| Formula | System | Functional | Remark | net magnetic moment (spin only) in charge state +2 [μB] | Minimum bond length at the O atom (O–O bond), charge state +2 [angstrom] | IAO-based partial atomic charge on O at total charge +2 [e] |
|---|---|---|---|---|---|---|
| interstitial oxygen close to the interface of amorphous Al2O3 with the (001) face of In2O3 in the bixbyite structure | 0.0 Å into the amorphous Al2O3 from interface 2, bonded to 1 Al + 1 In + 1 O at charge +2, bonded to 4 In at charge -2 | HSE06 hybrid DFT | one site in one model | 0.00 | 1.441 | -0.45 |